Computed values

[r2SCAN meta-GGA] η-Hf3N2(01-18) in R-3m: E_vac − EF = 2.75 eV
[r2SCAN meta-GGA] Sn2 Te3(0001) in R-3m: E_vac − EF = 4.93 eV
[r2SCAN meta-GGA] Fe3 Ge2 Zr1(10-14) in P63/mmc: E_vac − EF = 4.33 eV
[r2SCAN meta-GGA] Fe4Ni3 in P-1, (-211) surface: E_vac − EF = 4.90 eV
[r2SCAN meta-GGA] Mn3Co4Ge in I4/mmm, (112) surface: E_vac − EF = 4.01 eV
[r2SCAN meta-GGA] Ba1 Cd1 Rh1(013) in Pnma: E_vac − EF = 2.68 eV
[r2SCAN meta-GGA] Pd13Te2 in C2/m, (40-1) surface: E_vac − EF = 4.95 eV
[r2SCAN meta-GGA] C2 N1 Y6(10-1) in C2/m: E_vac − EF = 3.51 eV
[r2SCAN meta-GGA] Ga1 Mg2 Pd2(311) in C2/c: E_vac − EF = 4.04 eV
[r2SCAN meta-GGA] In8 Pd1 Sc2(113) in P4/mmm: E_vac − EF = 4.20 eV
[r2SCAN meta-GGA] Ir1 Zr3(110) in I-42m: E_vac − EF = 3.53 eV
[r2SCAN+rVV10] TaW2 in Fmmm, (111) surface: E_vac − EF = 4.53 eV
[r2SCAN meta-GGA] Ca2PtAg in P21/m, (10-1) surface: E_vac − EF = 3.35 eV
[r2SCAN meta-GGA] hexagonal close-packed Ru(0001): E_vac − EF = 5.01 eV [experiment: work function 5.52 eV (single crystal, (0001) face, photoemission)]
[r2SCAN meta-GGA] B6 V5(111) in Cmmm: E_vac − EF = 4.66 eV
[r2SCAN meta-GGA] ζ-Fe2N-type W2C(121): E_vac − EF = 4.80 eV [experiment: W2C (phase not stated): work function 3.8 eV]
[r2SCAN meta-GGA] Li2Ca6Zn in Fmmm, (010) surface: E_vac − EF = 2.91 eV
[r2SCAN meta-GGA] Sc2ZnSi2 in C2/m, (20-1) surface: E_vac − EF = 3.31 eV
[r2SCAN meta-GGA] Pd2 Si1(100) in I4/mmm: E_vac − EF = 4.83 eV [experiment: Pd2 Si1 (P-62m): work function 5.1 eV]
[r2SCAN meta-GGA] B1 Ni1 Rh1(102) in Pnma, spin polarisation off: E_vac − EF = 4.63 eV
[DFT (PBEsol)] Al2 Sr3 Zn4(100) in C2/m: E_vac − EF = 2.67 eV
[r2SCAN meta-GGA] Nd4Rh2Hg5 in P2/m, (100) surface: E_vac − EF = 3.86 eV
[r2SCAN meta-GGA] Hf1 W7(111) in P4/mmm: E_vac − EF = 4.30 eV
[r2SCAN meta-GGA] Al3 N1 Zr5(21-32) in P63/mcm: E_vac − EF = 3.50 eV